Calculated properties

GGA-PBEsol gives tetragonal Sc₂SeI₄ [I4/mmm, No. 139] a density of states N(E) averaged over approximately EF ± 0.2 eV of 1.168 states/eV per atom.